Calculated properties

| crystal | symmetry | system | theory | remark | highest-frequency Γ mode without LO–TO splitting [cm⁻¹] | lab value |
|---|---|---|---|---|---|---|
| MgHgSe2 | P3m1 | - | PBEsol | doubtful; without LO-TO splitting | 275 | - |
| MgAg6Cl8 | Fm-3m | - | PET-OMAD-S (machine-learned potential) | without LO-TO splitting | 268 | - |
| RuCu | Pm-3m | on the lattice of NiCu | PBEsol | without LO-TO splitting | 339 | - |
| zinc indium sulfide | - | ultrathin sheet, +2.4% biaxial strain in its plane | PBE+D4 | without LO-TO splitting | 363 | - |
| Zn4SnSiO8 | I-4 | -1% biaxial strain in the (110) plane | rigid-ion Morse (force field) | without LO-TO splitting | 854 | - |
| hcp zinc | - | - | r2SCAN | without LO-TO splitting | 147 | highest zone-centre phonon 4.57 THz (hcp, 80 K, Γ3+ mode) |
| CdZrCSe | P3m1 | - | SevenNet-l3i5 (machine-learned potential) | without LO-TO splitting | 658 | - |
| rock-salt thallium chloride | - | - | PBEsol | without LO-TO splitting | 77 | TlCl (CsCl type, Pm-3m): zone-centre TO phonon 63.7 cm⁻¹ |
| Cs2SnPbCl6 | P4/mmm | - | PBEsol | without LO-TO splitting | 241 | - |
| CdHgSTe | P3m1 | - | PBE | without LO-TO splitting | 240 | - |
| TiNbC2 | P4/mmm | at 3 GPa | MACE-MPA-0 (machine-learned potential) | without LO-TO splitting | 578 | - |
| Ag2PdO2 | Immm | - | PET-OMat-S (machine-learned potential) | without LO-TO splitting | 461 | - |